{"formula": "LiF(100)", "case": "ligand transfer F* + AlCl(CH3)2 → CH3* + AlFCl(CH3), which hands CH3 to a top Li atom (originally bonded to 5 F), 1.18 nm² surface cell", "xc": "transition-state theory on rev-vdW-DF2//r²SCAN+rVV10", "remark": "r2SCAN+rVV10 missed its lab check on barriers; a higher saddle may lie on the way; a lower path may exist; the products lie above the transition state", "log10 of the rate of crossing the barrier in s⁻¹ (from the gas at 1 Torr, per free site, 250 °C)": -11.0, "log10 of the rate of crossing the barrier in s⁻¹ (from the gas at 1 Torr, per free site, 350 °C)": -9.4, "log10 of the rate constant of crossing the barrier in s⁻¹ (from the adsorbed state, 150 °C)": -13.9, "log10 of the rate constant of crossing the barrier in s⁻¹ (from the adsorbed state, 250 °C)": -9.1, "log10 of the rate constant of crossing the barrier in s⁻¹ (from the adsorbed state, 350 °C)": -5.8}
{"formula": "Cu/Ru(0001) (single adatom, 3% biaxial tensile strain)", "xc": "transition-state theory on r²SCAN+rVV10", "remark": "not checked against measurements; only a scale, as the barrier is under 3 kT", "rate per path of hopping in the easiest direction (400 °C) [s⁻¹]": 1.5e+11}
{"formula": "bare Si(100), with buckled dimers (p(2×2))", "case": "recoil ejection of Si from the surface, kick along the outward normal to the Si atom, which has 3 Si-Si bonds to the surface and is outermost, 1.18 nm² cell at 0 K", "xc": "RPBE on r²SCAN geometries", "remark": "the same calculation in r2SCAN missed its lab check on differences between elements' cohesive energies", "frozen-atom removal energy (to take neutral Si far away with every atom frozen) [eV]": 5.76}
{"formula": "the gas-phase ion-pair formation e⁻ + MoCpCl → MoCl⁺ + Cp⁻ + e⁻", "xc": "B2GP-PLYP-D3(BJ)//ωB97X-D3(BJ)", "remark": "not checked against measurements", "thermochemical threshold energy at 0 K [eV]": 10.33}
{"formula": "alpha-GeTe", "sg": "R3m", "case": "Y on Ge's site", "xc": "HSE06", "remark": "a further charge may be stable; this method missed its lab check", "highest stable charge [e]": 1, "lowest stable charge [e]": 0.00}
{"formula": "the reaction Hacac* → acac* + H* on Si-terminated CoSi2(111)", "case": "Hacac: acetylacetone (enol), acac: acetylacetonate", "xc": "harmonic transition-state theory on optB88-vdW//rev-vdW-DF2", "remark": "the same calculation in rev-vdW-DF2 missed its lab check on barriers", "log10 of the forward rate constant in s⁻¹ (200 °C)": 11.1, "log10 of the forward rate constant in s⁻¹ (300 °C)": 11.8, "log10 of the forward rate constant in s⁻¹ (400 °C)": 12.2, "log10 of the backward rate constant in s⁻¹ (300 °C, per site at unit coverages)": 4.6, "log10 of the reaction probability per collision from the gas (300 °C)": -0.4}
{"formula": "Si-terminated hexagonal MoSi₂(101̄1) with adsorbed SiI₃N(CH₃)₂", "xc": "detailed balance with unit sticking on rev-vdW-DF2", "remark": "this method missed its lab check on binding energies", "log10 of the desorption rate constant in s⁻¹ (200 °C)": 10.0, "log10 of the desorption rate constant in s⁻¹ (300 °C)": 11.4, "log10 of the desorption rate constant in s⁻¹ (400 °C)": 12.4}
{"formula": "Os adatom defect in free-standing monolayer MoTe₂ (2H phase)", "xc": "dielectric-dependent range-separated hybrid r²SCAN", "remark": "the same atoms are lower as another defect; such values missed their lab check", "transition level above valence band (+1/0) [eV]": 0.37, "transition level below conduction band (+1/0) [eV]": 1.53, "transition level relative to the vacuum level (+1/0) [eV]": -5.03, "transition level above valence band (0/-1) [eV]": 1.48, "transition level below conduction band (0/-1) [eV]": 0.42, "transition level relative to the vacuum level (0/-1) [eV]": -3.92}
{"formula": "intermediate in the aqueous cleavage of the Ge-Sn bond of GeH2(OH)-SnH3 (a cluster model of GeSn) by water", "case": "3 further explicit waters, in pure water, direct path with no adduct; at this point: with the bond broken and a new group on the center", "xc": "B3LYP-D4/C-PCM", "Ge-Sn distance (bond to the leaving group) [Å]": 4.321}
{"formula": "H adatom defect in free-standing monolayer WTe₂ (2H phase)", "xc": "HSE06", "remark": "the same atoms are lower as another defect; not checked against measurements", "formation energy when neutral (from H2 gas) [eV]": 1.85}
{"formula": "gas-phase dissociative ionization e⁻ + Htfac → CH3C(O)CHC(CF2)OH + F⁺ + 2 e⁻", "case": "parent molecule: trifluoroacetylacetone (enol)", "xc": "PBE0-D3(BJ)//ωB97X-D3(BJ)", "thermochemical threshold energy at 0 K [eV]": 22.12}
{"formula": "amorphous SiO2 of low density", "case": "one Cl2 molecule", "xc": "transition-state theory on rev-vdW-DF2 on r²SCAN+rVV10 geometries", "remark": "not checked against measurements; the glass is a bond-switching model; uncertain by an order of magnitude or more; a real film may be far more permeable", "log10 of the permeability in mol/(m s Pa) (dilute gas, 200 °C, median over 5 cells)": -15.5, "log10 of the permeability in mol/(m s Pa) (dilute gas, 400 °C, median over 5 cells)": -15.3, "log10 of the permeability in mol/(m s Pa) (dilute gas, 900 °C, median over 5 cells)": -15.0}
{"formula": "amorphous HfO2 with 6.7 OH per nm²", "case": "C atom (bonded to 3 H and Si; one of 3 alike) of intact adsorbed SiMe3Cl, coverage 0.84 per nm²", "xc": "r²SCAN+rVV10", "remark": "one small patch, and a learned potential made the glass", "bond length C-H [Å]": 1.09, "bond length C-Si [Å]": 1.85, "height above the adsorbate-free surface's top heavy atom [Å]": 0.5}
{"formula": "c-BAs", "case": "boron monovacancy (V_B), 1×10²⁰ cm⁻³ of defects in the -3 charge state, neglecting phonon-carrier scattering", "xc": "r²SCAN + T-matrix and Boltzmann transport", "remark": "this method missed its lab check on dopants that give free carriers; a lower structure may have been missed; this charge state may not be the stable one", "lattice thermal conductivity at 200 K [W/(m K)]": 157, "lattice thermal conductivity at 400 K [W/(m K)]": 92.6, "lattice thermal conductivity at 600 K [W/(m K)]": 72.8}
{"formula": "gaseous C6H9 (SMILES [CH]1C=CCCC1)", "xc": "ωB97M-V//ωB97X-D3(BJ)", "remark": "not checked against measurements", "adiabatic electron affinity [eV]": 0.20}
{"formula": "BN", "sg": "F-43m", "case": "vacancy on B's site, charge -3", "xc": "PBEsol", "remark": "a lower structure may have been missed; this charge state may not be the stable one", "distance from the vacant site to N (the 4 nearest N) [Å]": 1.69}